First-principles data

| crystal | symmetry | case | theory | remark | result |
|---|---|---|---|---|---|
| Ca4N2BrI(11-20) | R-3m, #166 | film thickness 3.7 Å | GGA-PBEsol | - | theoretical electronic band gap 1.30 eV |
| Ba4ZnAg3Pb4 | Imm2, #44 | - | GGA-PBEsol | - | mean bond length at the Ag site for 3-fold coordination 2.850 Å |
| Mg3Pt3Zn2 | P63/mcm, #193 | Hg on the Zn site (HgZn), 1-in-8 replacement | LDA | - | average DOS within approximately ±0.4 eV of the Fermi level 0.351 states/eV per atom |
| LaPt4Pd | P-6m2, #187 | - | HSE | - | average DOS within approximately ±0.4 eV of the Fermi level 0.516 states/eV per atom |
| Co2Ni | I41/amd | (001) surface, 20.7 Å film | GGA-PBEsol | - | surface energy 2.83 J/m² |
| LaRhNiSi2(100) | P4/nmm, #129 | film thickness 6.1 Å | HSE | - | average DOS within approximately ±0.2 eV of the Fermi level 0.549 states/eV per atom |
| TaNbVC2 | R3m, #160 | Si on the C site (Si_C) (next to 3 Ta and 3 V), 1-in-14 replacement | r²SCAN+SOC | doubtful: it includes the strain energy of another functional's geometry | substitution energy E_sub 3.16 eV |
| Cs3F2Cl(10-10) | P-3m1, #164 | film thickness 15.2 Å | PBEsol+D3(BJ) | - | E_vac − E_VBM 4.99 eV |